Simulation summary

We ran r2SCAN+rVV10 on Cs4KTl3Br8 (R-3m) and found that its me* in the ab plane is 0.47 mₑ and its effective electron mass in the c direction is 0.82 mₑ.
We ran r2SCAN on Sr2CuMnO3S (P4/nmm) and found that its avg. spin mag. moment per Mn (own + induced) is 4 μB.
We ran r2SCAN on Pd5Ag (Pmmn) and found that its closest Pd–Pd contact distance is 2.76 Å and its Pd–Ag nearest-neighbor distance is 2.79 Å.
When Ba2Pt3InGa4 (P-4m2) is calculated with r2SCAN, the unscreened Drude plasma frequency ħω_p is 4.13 eV, the unscreened plasma energy (minimum over polarisation directions) is 2.69 eV, the position of the lowest plasmon resonance is 11.84 eV, the plasmonic quality factor −ε1/ε2 at 633 nm is 0.36, the solar-weighted absorptance of an optically thick sample is 38 % and the visible light transmittance of a 10 nm film is 28 %.